{"formula": "InGaZnO4 (amorphous, low density, 5.53 g/cm³)", "case": "In atom (neighbours O at 2.10, 2.12, 2.14 and 2.23 Å; H at 1.81 Å; nearest metal Ga at 3.16 Å; 1.81 Å from the defect) at interstitial H (charge -1; as H on metal; nearest metals In at 1.8 Å, In at 2.1 Å, Zn at 2.9 Å, In at 3.4 Å and In at 3.5 Å)", "xc": "LAK ΔSCF on r²SCAN geometries", "remark": "not checked against measurements; a learned potential made the glass; usually not the lowest form at this charge; without the cell's charged background, about 0.2 eV higher per unit of positive charge", "In 3d chemical shift in binding energy, referenced to the average of all In sites in the defect-free film [eV]": -0.10}
{"formula": "amorphous indium zinc oxide with an atomic In:Zn ratio of 1:2", "case": "In atom (neighbours O at 2.03, 2.15, 2.23 and 2.23 Å; H at 1.79 Å; nearest metal Zn at 2.87 Å; 1.79 Å from the defect) at an O vacancy holding one H (charge -1; as H on metal; the missing O was bonded to 4 In; nearest metals In at 1.9 Å, In at 2.2 Å, In at 2.3 Å, In at 2.7 Å and Zn at 2.9 Å)", "xc": "HSE06 ΔSCF on r²SCAN geometries", "remark": "not checked against measurements; a learned potential made the glass; it may ionize in a larger cell; metals trap two of the electrons, and in HSE06 such forms are almost never as stable as charge +1; without the cell's charged background, about 0.2 eV higher per unit of positive charge", "In 3d chemical shift in binding energy, referenced to the average of all In sites in the defect-free film [eV]": -0.05}
{"formula": "amorphous-phase In2O3", "case": "In atom (with a share of the trapped electrons; neighbours O at 2.10, 2.18, 2.19 and 2.25 Å; nearest metal In at 2.83 Å; 3.87 Å from the defect) at interstitial H (charge -1; as a hydroxyl; nearest metals In at 2.6 Å, In at 2.7 Å, In at 2.8 Å, In at 2.8 Å and In at 3.1 Å)", "xc": "HSE06 ΔSCF on r²SCAN geometries", "remark": "not checked against measurements; a learned potential made the glass; it may ionize in a larger cell; metals trap two of the electrons, and in HSE06 such forms are almost never as stable as charge +1; includes a lasting rearrangement of the glass; without the cell's charged background, about 0.2 eV higher per unit of positive charge", "In 3d chemical shift in binding energy, referenced to the average of all In sites in the defect-free film [eV]": -0.35}
{"formula": "non-crystalline In–Ga–Zn oxide with [In]:[Ga]:[Zn] = 4:1:1", "case": "In atom (neighbours O at 2.00, 2.06, 2.14, 2.16 and 2.40 Å; nearest metal In at 3.04 Å; 2.34 Å from the defect) at an O vacancy (charge +2; the missing O was bonded to 1 In, 1 Ga and 2 Zn; nearest metals In at 2.3 Å, Zn at 2.4 Å, Zn at 2.5 Å, Ga at 3.1 Å and Zn at 3.2 Å)", "xc": "r²SCAN ΔSCF", "remark": "not checked against measurements; a learned potential made the glass; includes a lasting rearrangement of the glass; without the cell's charged background, about 0.2 eV higher per unit of positive charge", "In 3d chemical shift in binding energy, referenced to the average of all In sites in the defect-free film [eV]": 0.17}